PBEsol+DMFT run on NbPtGa (F-43m) finished: largest lasting moment of a d shell in the paramagnet = 0.000 μB, largest instantaneous moment of a d shell = 1.725 μB
PBEsol+DMFT run on MnNi3S4 (P-43m) finished: largest lasting moment of a d shell in the paramagnet = 0.122 μB, largest instantaneous moment of a d shell = 1.994 μB, mass enhancement of the quasiparticles = 1.348
PBEsol+DMFT run on VTaSi (P4/nmm, No. 129) finished: largest lasting moment of a d shell in the paramagnet = 0.509 μB, largest instantaneous moment of a d shell = 1.991 μB, mass enhancement of the quasiparticles = 1.391
PBEsol+DMFT run on Ni10SnSb (C2/m, No. 12) finished: largest lasting moment of a d shell in the paramagnet = 0.180 μB, largest instantaneous moment of a d shell = 1.011 μB, mass enhancement of the quasiparticles = 1.772
PBEsol+DMFT run on Mo4Al3 (I4/mmm) finished: largest lasting moment of a d shell in the paramagnet = 0.137 μB, largest instantaneous moment of a d shell = 1.757 μB, mass enhancement of the quasiparticles = 1.128
PBEsol+DMFT run on Sc2Ni2Si (Immm, No. 71) finished: largest lasting moment of a d shell in the paramagnet = 0.026 μB, largest instantaneous moment of a d shell = 0.990 μB, mass enhancement of the quasiparticles = 1.065
PBEsol+DMFT run on ZrTa2VSi2 (Cm) finished: largest lasting moment of a d shell in the paramagnet = 0.354 μB, largest instantaneous moment of a d shell = 1.929 μB, mass enhancement of the quasiparticles = 1.157
PBEsol+DMFT run on TiSnTe4 (P3m1, No. 156), on the lattice of ZrSnTe4 finished: largest lasting moment of a d shell in the paramagnet = 0.119 μB, largest instantaneous moment of a d shell = 1.498 μB, mass enhancement of the quasiparticles = 1.049
PBEsol+DMFT run on 1T-PdTe2 finished: largest lasting moment of a d shell in the paramagnet = 0.035 μB, largest instantaneous moment of a d shell = 0.805 μB, mass enhancement of the quasiparticles = 1.017
PBEsol+DMFT run on ScZn2NiB (P4/mmm) finished: largest lasting moment of a d shell in the paramagnet = 0.016 μB, largest instantaneous moment of a d shell = 0.978 μB, mass enhancement of the quasiparticles = 1.067
PBEsol+DMFT run on CoSnF6 (R-3) finished: largest lasting moment of a d shell in the paramagnet = 2.918 μB, largest instantaneous moment of a d shell = 2.933 μB
PBEsol+DMFT run on 1T-TiSe2 finished: largest lasting moment of a d shell in the paramagnet = 0.072 μB, largest instantaneous moment of a d shell = 1.468 μB, mass enhancement of the quasiparticles = 1.099
PBEsol+DMFT run on ZrMo4VN6 (R3, No. 146) finished: largest lasting moment of a d shell in the paramagnet = 0.294 μB, largest instantaneous moment of a d shell = 1.750 μB, mass enhancement of the quasiparticles = 1.193
PBEsol+DMFT run on NbSi (P213) finished: largest lasting moment of a d shell in the paramagnet = 0.057 μB, largest instantaneous moment of a d shell = 1.724 μB, mass enhancement of the quasiparticles = 1.075
PBEsol+DMFT run on Sr2Mn2OTe2F2 (I4/mmm), -1.5% uniaxial strain along [110], other dimensions held finished: largest lasting moment of a d shell in the paramagnet = 4.781 μB, largest instantaneous moment of a d shell = 4.804 μB
PBEsol+DMFT run on FeGe2 (I4/mcm), +0.8% biaxial strain in the (110) plane finished: largest lasting moment of a d shell in the paramagnet = 0.960 μB, largest instantaneous moment of a d shell = 1.915 μB, mass enhancement of the quasiparticles = 2.642
PBEsol+DMFT run on Co2CdGe2 (C2/m, No. 12) finished: largest lasting moment of a d shell in the paramagnet = 0.232 μB, largest instantaneous moment of a d shell = 1.366 μB, mass enhancement of the quasiparticles = 1.498
PBEsol+DMFT run on LaPd2Si (R-3m, No. 166), on the lattice of LaPd2Ga finished: largest lasting moment of a d shell in the paramagnet = 0.021 μB, largest instantaneous moment of a d shell = 0.735 μB, mass enhancement of the quasiparticles = 1.015
PBEsol+DMFT run on TiMoReS6 (Cm), at 4.5 GPa finished: largest lasting moment of a d shell in the paramagnet = 0.094 μB, largest instantaneous moment of a d shell = 1.736 μB, mass enhancement of the quasiparticles = 1.105
PBEsol+DMFT run on LaNi2In2B (P4/mmm, No. 123) finished: largest lasting moment of a d shell in the paramagnet = 0.056 μB, largest instantaneous moment of a d shell = 1.011 μB, mass enhancement of the quasiparticles = 1.121
PBEsol+DMFT run on Hf2Zr3MoN6 (P-62m, No. 189) finished: largest lasting moment of a d shell in the paramagnet = 0.157 μB, largest instantaneous moment of a d shell = 1.638 μB, mass enhancement of the quasiparticles = 1.041
PBEsol+DMFT run on TiInSeS (R3m, No. 160) finished: largest lasting moment of a d shell in the paramagnet = 0.203 μB, largest instantaneous moment of a d shell = 1.528 μB, mass enhancement of the quasiparticles = 1.167
PBEsol+DMFT run on WMn2Pt (P4/mmm) finished: largest lasting moment of a d shell in the paramagnet = 1.014 μB, largest instantaneous moment of a d shell = 2.217 μB, mass enhancement of the quasiparticles = 2.268
PBEsol+DMFT run on NaNiO2 (P2_1/c, No. 14) finished: largest lasting moment of a d shell in the paramagnet = 0.998 μB, largest instantaneous moment of a d shell = 1.369 μB, mass enhancement of the quasiparticles = 3.802
PBEsol+DMFT run on FeN2 (Pnnm, No. 58), on the lattice of RuN2 finished: largest lasting moment of a d shell in the paramagnet = 2.378 μB, largest instantaneous moment of a d shell = 2.754 μB
PBEsol+DMFT run on Ba2FeSbO6 (Fm-3m, No. 225) (remark: not the ground state) finished: largest lasting moment of a d shell in the paramagnet = 4.705 μB, largest instantaneous moment of a d shell = 4.733 μB
PBEsol+DMFT run on Ti3Co (Immm, No. 71) finished: largest lasting moment of a d shell in the paramagnet = 0.204 μB, largest instantaneous moment of a d shell = 1.666 μB, mass enhancement of the quasiparticles = 1.267
PBEsol+DMFT run on MnAl2Te4 (I-42m, No. 121), +1.12% shear strain between [001] and [110] finished: largest lasting moment of a d shell in the paramagnet = 4.812 μB, largest instantaneous moment of a d shell = 4.833 μB
PBEsol+DMFT run on NiCu (Pm-3m, No. 221) finished: largest lasting moment of a d shell in the paramagnet = 0.266 μB, largest instantaneous moment of a d shell = 0.991 μB, mass enhancement of the quasiparticles = 2.046
PBEsol+DMFT run on Pb2MnTeO6 (Fm-3m) (remark: not the ground state) finished: largest lasting moment of a d shell in the paramagnet = 4.778 μB, largest instantaneous moment of a d shell = 4.801 μB
PBEsol+DMFT run on Fe3Ge (Pm-3m), -3% uniaxial strain along [111] finished: largest lasting moment of a d shell in the paramagnet = 1.696 μB, largest instantaneous moment of a d shell = 2.278 μB, mass enhancement of the quasiparticles = 4.578
PBEsol+DMFT run on Au4MnCu (P2/m, No. 10) finished: largest lasting moment of a d shell in the paramagnet = 3.859 μB, largest instantaneous moment of a d shell = 3.944 μB